First-principles data

We ran r²SCAN+rVV10 on Pb2HgO2Cl2 in C2/m (+2.4% biaxial strain in the (010) plane, other dimensions held) and found that its median energy of optical excitations is 6.594 eV, its E(ε) − E(0) is 5.120 meV per atom and its average of the two in-plane principal stresses (tension taken as positive) is 1.717 GPa.
We ran r2SCAN meta-GGA on MgZn6S7 in R3m and found that its median energy of optical excitations is 6.889 eV.